DFT-LDA predicts that a rutile TiO$_{2}$ supercell (8 formula units) with 1 C substituting for Ti (stress-free, space group Cm, the ideal rutile cell's axes a ≤ b) (remark: not checked against measurements; undoped rutile TiO2 comes out much too soft; includes local shifts around the defects) has a mean polar off-centring of titanium along the a axis of 0.025 angstrom, a b component of the average Ti polar displacement of 0.028 angstrom and a mean polar off-centring of titanium along the c axis of 0.000 angstrom.

PBEsol on rescaled r2SCAN geometries gives a freestanding 0.59 nm (101) film of tetragonal MoSi$_{2}$ [I4/mmm, #139] (6 atomic layers thick, terminated on each side by Si 0.99 Å above the next Mo plane before relaxation, ordered top-side F adsorption at 7.4×10¹⁴ atoms/cm²) (remark: not checked against measurements) a fluorine adsorption energy ΔE$_{ads}$ per adatom (referenced to ½ F$_{2}$, negative if favorable, without zero-point correction) of -4.02 eV.

scalar-relativistic Hartree-Fock predicts that an isolated neutral C–Se atom pair (head-on impact, CM-frame energies, lowest electronic state obtained) (remark: not checked against measurements) has an internuclear separation at closest approach for E = 1 eV of 1.341 angstrom, an internuclear separation at closest approach for E = 3 eV of 1.299 angstrom, an internuclear separation at closest approach for E = 10 eV of 1.187 angstrom, an internuclear separation at closest approach for E = 30 eV of 1.027 angstrom, an internuclear separation at closest approach for E = 100 eV of 0.796 angstrom and an internuclear separation at closest approach for E = 300 eV of 0.568 angstrom.

PBEsol on HSE06 geometries predicts that W$_{i}$ in wurtzite GaN (charge +3, spin 1/2, about Cs symmetry, nucleus: Ga with 4 N at 1.88 to 2.10 Å and 1 Ga at 2.49 Å, 3.75 Å from the atom with the most spin, mean of 2 alike) has a ⁶⁹Ga quadrupolar coupling constant C$_{Q}$ of -45.4 MHz and a net spin within the atom's Voronoi cell of 0.005 electrons.

HSE06 on r2SCAN+rVV10 geometries predicts that a free-standing (111) film of 2 cation layers cut from polar orthorhombic (Pca21) ZrO2 (polar axis c, with 4 H2O taken up on each face and 1 × (H⁺ taken off on the positive face and H⁺ added on the negative face) per 46 Å² cell) (remark: not checked against measurements; some molecules are loosely bound and turn easily; sensitive to the arrangement of H) has an E$_{vac}$(P+ face) − E$_{vac}$(P− face) of 0.68 eV and an IP − IP_bare (each from the bulk valence band edge and averaged over both faces) of -1.39 eV.

DD-r2SCAN + one-dimensional multiphonon theory with HSE06 coupling gives a nearest-neighbor Zn$_{Ga}$–H$_{i}$ pair in monoclinic GaInO$_{4}$Zn [P2/m, #10] (cation-ordered cell, M = 1 μB at charge +1, M = 0 μB at charge 0) (remark: from an extrapolated curve; near or past the s-wave limit, so it only shows fast capture; such values missed their lab check badly, and real capture can be far faster) a direct MPE hole capture cross section at 300 K (initial charge 0) of 7.8e-14 cm².

RPBE//rev-vdW-DF2 predicts that scission of CH$_{3}$NH* into CH$_{2}$NH* and H* on Si-terminated MnP-type RhSi(011) (cell axes ordered b < a < c) (remark: not checked against measurements) has a reaction energy E$_{rxn}$, non-interacting separate adsorbates of 0.88 eV.

r2SCAN-D4//ωB97X-D3(BJ) gives gaseous IrF⁻ (quartet, anion of: iridium monofluoride) an electronic energy of the S = 1/2 state relative to the S = 3/2 state of 0.37 eV.